First-principles data

[r2SCAN+DMFT at 600 K with a fixed double counting, paramagnetic] FeAl₅ in I4/mcm, tetragonal, double counting: fixed, kelvin: 600: paramagnet's gap by DMFT = 0.0 eV
[r2SCAN+DMFT at 600 K with a fixed double counting, paramagnetic] TaMn₂B₄ in Immm, orthorhombic, double counting: fixed, kelvin: 600: paramagnet's gap by DMFT = 0.0 eV, largest instantaneous local moment along one axis by DMFT = 2.35 μB
[r2SCAN+DMFT at 600 K with a fixed double counting, paramagnetic] Co4Ni15Ge in P4/mmm, double counting: fixed, kelvin: 600: paramagnet's gap by DMFT = 0.0 eV, paramagnet's largest lasting local moment along one axis by DMFT = 1.09 μB, largest instantaneous local moment along one axis by DMFT = 1.67 μB
[r2SCAN+DMFT at 600 K with a fixed double counting, paramagnetic] FeCo₆ in C2/m, monoclinic, double counting: fixed, kelvin: 600: paramagnet's gap by DMFT = 0.0 eV, paramagnet's largest lasting local moment along one axis by DMFT = 2.23 μB, largest instantaneous local moment along one axis by DMFT = 2.58 μB
[r2SCAN+DMFT at 600 K with a fixed double counting, paramagnetic] V6FeAl in Pm-3, double counting: fixed, kelvin: 600: paramagnet's gap by DMFT = 0.0 eV, mass enhancement by DMFT = 1.23, electronic heat capacity coefficient γ by DMFT, per formula unit = 16.7 mJ/(mol K²), paramagnet's largest lasting local moment along one axis by DMFT = 0.16 μB, largest instantaneous local moment along one axis by DMFT = 1.85 μB
[r2SCAN+DMFT at 600 K, paramagnetic] MgIrO₄ in P2₁/c, monoclinic, double counting: following, kelvin: 600: paramagnet's gap by DMFT = 0.0 eV, paramagnet's largest lasting local moment along one axis by DMFT = 0.53 μB
[r2SCAN+DMFT at 600 K, paramagnetic] V6O13 in C2/m, double counting: following, kelvin: 600: paramagnet's gap by DMFT = 0.0 eV, paramagnet's largest lasting local moment along one axis by DMFT = 0.94 μB, largest instantaneous local moment along one axis by DMFT = 1.62 μB; vs experimental value: V6O13 (phase not stated): band gap 0.12 eV (100 K, insulating phase, approximate, angle-integrated photoemission gap, soft X-ray photoemission)
[r2SCAN+DMFT at 600 K with J = 1 eV and a fixed double counting, paramagnetic] FeIr2 in Immm, j: 1.0, double counting: fixed, kelvin: 600: paramagnet's gap by DMFT = 0.0 eV, paramagnet's largest lasting local moment along one axis by DMFT = 1.43 μB, largest instantaneous local moment along one axis by DMFT = 2.30 μB
[r2SCAN+DMFT at 600 K with a fixed double counting, paramagnetic] CuV2Te4 in Pm, double counting: fixed, kelvin: 600: paramagnet's gap by DMFT = 0.0 eV, paramagnet's largest lasting local moment along one axis by DMFT = 1.80 μB, largest instantaneous local moment along one axis by DMFT = 2.42 μB
[r2SCAN+DMFT at 600 K with a fixed double counting, paramagnetic] TiNbFe₄ in P-3m1, trigonal, double counting: fixed, kelvin: 600: paramagnet's gap by DMFT = 0.0 eV
[r2SCAN+DMFT at 600 K with a fixed double counting, paramagnetic] τ-boride Ti₂Co₂₁B₆, double counting: fixed, kelvin: 600: paramagnet's gap by DMFT = 0.0 eV
[r2SCAN+DMFT at 600 K, paramagnetic] LiMnSi₂O₆ in P-1, triclinic, double counting: following, kelvin: 600: paramagnet's gap by DMFT = 2.1 eV, paramagnet's largest lasting local moment along one axis by DMFT = 3.89 μB, largest instantaneous local moment along one axis by DMFT = 3.96 μB